ThOTe (thorium oxytelluride) (space group P4/nmm), (001) surface plane, Te-terminated, with Th beneath, from the bulk band edges by r²SCAN → ionization energy 5.8 eV
VAlO$_{3}$(001) surface (space group P-1), V-terminated, with 3 O beneath, from the bulk band edges by HSE → ionization energy 5.0 eV
Cu$_{2}$AsO$_{4}$Cl(100) surface (space group P2$_{1}$/m), terminated by a half-occupied layer of Cu, with Cl beneath, from the bulk band edges by HSE → ionization energy 7.9 eV
K$_{2}$NaN$_{3}$H$_{6}$(100) surface (space group P4$_{2}$/m), Na-terminated, with 2 H (out of NaNH$_{2}$), 2 H, 3 N, 2 H and 4 K beneath, from the bulk band edges by HSE → ionization energy 4.9 eV
Zn$_{4}$P$_{6}$N$_{12}$Se(110) surface (space group I-43m), terminated by a half-occupied layer of P, with 2 N beneath, from the bulk band edges by r²SCAN → ionization energy 7.3 eV
SnGe$_{2}$O$_{6}$(110) surface (space group C2/c), O-terminated, with O and Sn beneath, from the bulk band edges by r²SCAN → ionization energy 8.0 eV
Rb2Co3S4 (space group Ibam), (101) surface, ending in S over S, from the bulk band edges by HSE → ionization energy 5.6 eV
BaCu$_{2}$SnSe$_{4}$ (BCTSe) (space group Ama2), (011) surface plane, Se-terminated, with 2 Cu beneath, from the bulk band edges by r²SCAN+rVV10 → ionization energy 5.1 eV